crystal & symmetry & expt. & method & result \\
\hline
α-copper pyroarsenate & - & Cu2As2O7 (monoclinic): density 4.67 g/cm³ & r²SCAN+U & D_calc 4.69 g/cc; E_hull (compound itself excluded from the hull) 3 meV per atom \\
Mo2LiO4 & Imma & - & r²SCAN+U & volume per atom 12 Å^3/atom \\